Calculated properties

crystal	space group	case	functional	remark	result
NbAlO4	P2/c	-	LDA	-	calculated maximum gap around the Fermi energy 3.187 eV; calculated electronic gap between occupied and empty levels 3.187 eV
AlAu2Y3	P4/mmm	neutral missing aluminum atom, 24-atom host supercell, chemical potentials taken from the elemental phases	TM	doubtful: it includes the strain energy of another functional's geometry	defect formation enthalpy ΔHf 1.63 eV
SnIn3	I4/mmm	substitutional antimony impurity at the tin site, site fraction 1/8	r²SCAN	-	unit-cell parameter a 4.742 Å; c-axis length 9.500 Å; mean dopant–neighbour distance over the 12 closest atoms 3.364 Å; volumetric strain based on volume per atom 0.304 %
GaAlSeS	P3m1	sheet, 4 layers	rVV10	doubtful	electron affinity χ 3.60 eV
CuY3Mg3Si2	P-62m	neutral copper-on-yttrium antisite defect, 27-atom host supercell, chemical potentials taken from the elemental phases	PET-OMAD-S (machine-learned potential)	-	defect formation enthalpy ΔHf 2.77 eV
AlBa2	C2/m	(010) surface plane, 4.5 Å thick film	r²SCAN	-	surface energy 0.44 J m⁻²
Nb3Ge2	P4/mbm	-	WC	-	DOS near EF (about ±0.4 eV) 0.586 states/eV per atom
InNi2U2	P4/mbm	substitutional magnesium impurity at the indium site, site fraction 1/6	PBEsol	-	unit-cell parameter a 7.474 Å; c-axis length 3.243 Å; mean dopant–neighbour distance over the 14 closest atoms 3.120 Å; volumetric strain based on volume per atom -0.544 %
CuAgBaSb2	-	thin film exposing the (100) face, around 7 Å in thickness, indices relative to the ordered structure's axes, outermost Cu exchanged for Li	PBEsol	-	E_vac − EF 3.83 eV
ZrHf4S8Te2	-	neutral missing sulfur atom (site 2 of 4) in a sheet, 30-site supercell	r²SCAN	doubtful	calculated maximum gap around the Fermi energy 0.331 eV
Zr3MoRu2Si3	Amm2	(010) surface, 5.9 Å film	MACE-MPA-0 (machine-learned potential)	-	surface energy 2.30 J m⁻²
SrN6	Fddd	(010) surface, 11.5 Å film	HSE06	-	E_vac − E_VBM 6.37 eV